Simulation summary

## Ta4CoP in P4/mcc, #124
r2SCAN results
DOS at the Fermi level (SOC included): 0.42 per eV per atom
cohesive energy including spin-orbit coupling: 6.83 eV/atom